First-principles data

Calculations on MgAl in R-3m with AM05 yield a mean density of states in a window of roughly ±0.2 eV centred on E<sub>F</sub> of 0.403 states/eV per atom and a ⟨v<sub>F</sub>⟩ of 11.94 10⁵ m/s.
With TPSS, we obtain for Hf<sub>3</sub>ZrN<sub>4</sub> in Imm2 (under uniaxial strain of -1% in the [010] direction) a mean density of states in a window of roughly ±0.2 eV centred on E<sub>F</sub> of 0.235 states/eV per atom.
Calculations on BeAg2SiC2 in P-6m2, #187 with rev-vdW-DF2 yield a mean density of states in a window of roughly ±0.2 eV centred on E<sub>F</sub> of 0.275 states/eV per atom.
With PBEsol, we obtain for an ultrathin sheet of ZrVSe<sub>2</sub>Te<sub>2</sub> a mean density of states in a window of roughly ±0.2 eV centred on E<sub>F</sub> of 0.571 states/eV per atom and a spin polarization near the Fermi level of 60.54 %.
Calculations on Co<sub>3</sub>PdB<sub>2</sub> in Fmm2 with LDA yield a mean density of states in a window of roughly ±0.2 eV centred on E<sub>F</sub> of 1.198 states/eV per atom, a spin polarization near the Fermi level of -52.41 % and a max. atomic spin moment m<sub>s</sub> of 0.772 μ_B.
Calculations on Mg<sub>2</sub>TlZn in F-43m with PBEsol yield a mean density of states in a window of roughly ±0.2 eV centred on E<sub>F</sub> of 0.440 states/eV per atom and a ⟨v<sub>F</sub>⟩ of 12.22 10⁵ m/s.
Calculations on Ta<sub>2</sub>VC<sub>3</sub> in I4/mmm (biaxially strained by +0.75% in the (001) plane) with r2SCAN yield a mean density of states in a window of roughly ±0.2 eV centred on E<sub>F</sub> of 0.395 states/eV per atom, a ΔE vs. the undeformed cell of 2.968 meV atom⁻¹ and an average of the two in-plane principal stresses (tension taken as positive) of 5.819 GPa.
With PBE, we obtain for hcp Re in P6<sub>3</sub>/mmc (under 10 GPa pressure) a mean density of states in a window of roughly ±0.2 eV centred on E<sub>F</sub> of 0.844 states/eV per atom and a ⟨v<sub>F</sub>⟩ of 5.536 10⁵ m/s.
With r2SCAN, we obtain for Zn<sub>4</sub>CI<sub>4</sub> in I4/mmm (remark: doubtful) a mean density of states in a window of roughly ±0.2 eV centred on E<sub>F</sub> of 0.252 states/eV per atom.
Calculations on Sr2TiFeO6 in Fm-3m (on the lattice of Sr2HfFeO6) with r2SCAN (remark: doubtful) yield a mean density of states in a window of roughly ±0.2 eV centred on E<sub>F</sub> of 0.145 states/eV per atom, a spin polarization near the Fermi level of 99.77 % and a max. atomic spin moment m<sub>s</sub> of 3.491 μ_B.
With PBE, we obtain for Ti<sub>2</sub>Ta<sub>2</sub>NbCo<sub>5</sub> in P4/mmm a mean density of states in a window of roughly ±0.2 eV centred on E<sub>F</sub> of 1.101 states/eV per atom.
Calculations on bcc Cu with LDA yield a mean density of states in a window of roughly ±0.2 eV centred on E<sub>F</sub> of 0.295 states/eV per atom and a ⟨v<sub>F</sub>⟩ of 11.12 10⁵ m/s.
Calculations on VSnSe<sub>4</sub> in P3m1 (biaxially strained by -2% in the (0001) plane) with PBE+D3(BJ) yield a mean density of states in a window of roughly ±0.2 eV centred on E<sub>F</sub> of 0.371 states/eV per atom, a spin polarization near the Fermi level of 65.81 %, a max. atomic spin moment m<sub>s</sub> of 1.231 μ_B, a ΔE vs. the undeformed cell of 6.729 meV atom⁻¹ and an average of the two in-plane principal stresses (tension taken as positive) of -2.439 GPa.
With r2SCAN+rVV10, we obtain for Al<sub>2</sub>SeTe<sub>2</sub> in R-3m a mean density of states in a window of roughly ±0.2 eV centred on E<sub>F</sub> of 0.218 states/eV per atom.
Calculations on W<sub>2</sub>GeSi<sub>3</sub> in Amm2 (biaxially strained by +1.5% in the (100) plane) with PBEsol yield a mean density of states in a window of roughly ±0.2 eV centred on E<sub>F</sub> of 0.139 states/eV per atom, a ΔE vs. the undeformed cell of 9.751 meV atom⁻¹ and an average of the two in-plane principal stresses (tension taken as positive) of 7.697 GPa.
With PW91, we obtain for Zr<sub>3</sub>TaAl<sub>2</sub>C<sub>2</sub> in P3m1 (under uniaxial strain of +1.5% in the [0001] direction) a mean density of states in a window of roughly ±0.2 eV centred on E<sub>F</sub> of 0.357 states/eV per atom, a ΔE vs. the undeformed cell of 2.020 meV atom⁻¹ and an axial stress under uniaxial loading (tensile positive) of 2.846 GPa.